{"compound": "monoclinic In3GaAl2N6", "space_group": "Cm, monoclinic", "method": "r2SCAN", "hole mass (harmonic mean over directions) [m_e]": 0.493}
{"compound": "t-HfO2", "system": "Zr on the Hf site, 1-in-8 replacement", "method": "RPBE", "remark": "doubtful: it includes the strain energy of another functional's geometry", "substitution energy [eV]": -0.04}
{"compound": "hexagonal ZrMoTe4", "space_group": "P-6m2, hexagonal", "system": "Br on the Te site (next to 3 Mo), 6.25% Br doping", "method": "rev-vdW-DF2", "lattice constant a [Å]": 3.705, "lattice constant c [Å]": 13.94, "mean distance from the doped site to its 3 nearest neighbours [Å]": 2.655, "change in volume per atom [%]": -0.609}
{"compound": "CuPt-type InAlP2", "system": "-2.4% biaxial strain in the (0001) plane ({111} of the parent cubic lattice)", "method": "PBEsol", "lattice constant a [Å]": 3.913, "lattice constant c [Å]": 19.95}
{"compound": "orthorhombic NbIrSi", "space_group": "Pnma, orthorhombic", "system": "(001) facet, film 7.3 angstroms in thickness", "method": "LDA", "remark": "doubtful: it includes the strain energy of another functional's geometry", "surface energy [J/m²]": 3.33}
{"compound": "monoclinic PdNiGe2", "space_group": "P21/m, monoclinic", "system": "(010) facet, film 3.5 angstroms in thickness", "method": "PET-OMat-S (machine-learned potential)", "surface energy [J/m²]": 0.91}
{"compound": "tetragonal Na4IrO4", "space_group": "I4/m, tetragonal", "method": "PBEsol", "energy of formation [eV per atom]": -1.23}
{"compound": "HfTaS2Se2", "space_group": "Pm", "system": "sheet, 1 layer", "method": "PBE+D3(BJ)", "energy of formation [eV per atom]": -1.11}
{"compound": "monoclinic W2Mo2S7Se", "space_group": "Pm, monoclinic", "method": "LDA", "remark": "doubtful", "mean electron mass [electron masses]": 0.57}
{"compound": "tetragonal RhCoAl2", "space_group": "P4/mmm, tetragonal", "system": "(110) facet, film 4.2 angstroms in thickness", "method": "SevenNet-l3i5 (machine-learned potential)", "surface energy [J/m²]": 1.78}
{"compound": "Ru3Ga", "space_group": "P63/mmc", "system": "(0001) surface, 6.5 Å film", "method": "LDA", "net moment [μB per atom]": 0.00}
{"compound": "tetragonal CoAl3", "space_group": "P4/mmm, tetragonal", "system": "(110) facet, film 7.8 angstroms in thickness", "method": "PBEsol", "surface energy [J/m²]": 1.82}
{"compound": "InP", "system": "slab model of the (110) surface, thickness of about 10 Å, with substitution of the outermost P by Sb", "method": "HSE06@PBE", "calculated band gap [eV]": 0.81}
{"compound": "rhombohedral SnBiSbTe4", "space_group": "R3m, rhombohedral", "system": "2D slab, 2 layers thick", "method": "HSE06", "remark": "doubtful", "electron affinity [eV]": 4.36}
{"compound": "trigonal PtCuAl3", "space_group": "P3m1, trigonal", "system": "Fe on the Pt site, +2% biaxial strain in the (0001) plane, 1/9 doping", "method": "PET-OMat-S (machine-learned potential)", "substitution energy [eV]": 1.47}
{"compound": "monoclinic InGaAlBSb4", "space_group": "Cm, monoclinic", "system": "(010) facet, film 6.4 angstroms in thickness", "method": "PBE", "remark": "doubtful: the gap is so narrow that the bands may be crossed or inverted", "calculated band gap [eV]": 0.03}
{"compound": "stishovite (SiO2)", "system": "(100) facet, film 6.3 angstroms in thickness", "method": "PBEsol", "ionization potential [eV]": 8.76, "experiment": "SiO2 (amorphous): ionisation energy = 9.4 eV"}
{"compound": "hexagonal MoAl5", "space_group": "P6322, hexagonal", "system": "(10-10) facet, film 8.5 angstroms in thickness", "method": "PET-OMat-S (machine-learned potential)", "surface energy [J/m²]": 1.91}
{"compound": "rhombohedral AlCu", "space_group": "R-3m, rhombohedral", "system": "Sn on the Al site, 1-in-16 replacement", "method": "PBE", "lattice constant a [Å]": 2.818, "lattice constant c [Å]": 12.35, "mean distance from the doped site to its 12 nearest neighbours [Å]": 2.809, "change in volume per atom [%]": 2.292}
{"compound": "trigonal GaAlSb2", "space_group": "P3m1, trigonal", "method": "r2SCAN", "remark": "doubtful: it includes the strain energy of another functional's geometry", "energy of formation [eV per atom]": -0.23}
{"compound": "monoclinic Cd2Zn3S4Se", "space_group": "Cm, monoclinic", "system": "P on the S site (site 4 of 4), 1-in-12 replacement", "method": "PBE", "substitution energy [eV]": 2.15}
{"compound": "monoclinic As2Te3", "space_group": "C2/m, monoclinic", "method": "PBE+D3(BJ)", "lattice constant a [Å]": 14.06, "lattice constant b [Å]": 4.033, "lattice constant c [Å]": 9.727, "density [g/cm³]": 6.451, "mean distance to the nearest neighbour [Å]": 2.750, "β of the conventional cell [°]": 96.28, "experiment": "a = 14.4 Å (300 K, on the paper's own axes), density = 6.25 g/cm³ (monoclinic)"}
{"compound": "hexagonal Si3As3N", "space_group": "P63/m, hexagonal", "system": "(0001) facet, film 9.6 angstroms in thickness", "method": "revTPSS", "remark": "doubtful: it includes the strain energy of another functional's geometry", "surface energy [J/m²]": 0.04}
{"compound": "hexagonal TaSiC2", "space_group": "P63mc, hexagonal", "method": "PBE", "energy of formation [eV per atom]": 0.06}
{"compound": "CuSnO2", "space_group": "P4mm", "system": "sheet, 2 layers", "method": "optB86b-vdW", "remark": "doubtful: the k-mesh, or the interpolation on it, may be too coarse", "density of states within about 0.2 eV of the Fermi level [states/eV per atom]": 0.337}
{"compound": "WMo", "space_group": "Cmmm", "system": "(100) surface, 9.4 Å film", "method": "PBEsol", "surface energy [J/m²]": 3.95}
{"compound": "hexagonal WMoS2Se2", "space_group": "P-6m2, hexagonal", "system": "neutral O at an interstitial site, 24-site supercell", "method": "PBE+D3(BJ)", "largest shift of a host atom [Å]": 1.388}
{"compound": "IrPtNi2Si4", "space_group": "Pm", "system": "neutral Ni-on-Pt antisite, 32-atom cell", "method": "PBEsol", "mean outward shift of the defect site's first shell of neighbours [Å]": -0.062, "largest shift of a host atom [Å]": 0.152}
{"compound": "rhombohedral HfTiBN", "space_group": "R3m, rhombohedral", "method": "PBE", "lattice constant a [Å]": 3.190, "lattice constant c [Å]": 15.92}
{"compound": "BiScSTe2", "space_group": "R3m", "method": "HSE06", "calculated band gap [eV]": 0.84}
{"compound": "zincblende AlP", "method": "r2SCAN", "lattice constant a [Å]": 5.481, "density [g/cm³]": 2.338, "mean distance to the nearest neighbour [Å]": 2.373, "shortest distance between two atoms [Å]": 2.373, "experiment": "a = 5.451 Å (sphalerite, 298 K), density = 2.4 g/cm³ (cubic, 300 K)"}
{"compound": "trigonal Sn3C2Ge", "space_group": "P3m1, trigonal", "system": "(11-20) facet, film 7.6 angstroms in thickness", "method": "PBE", "ionization potential [eV]": 4.41}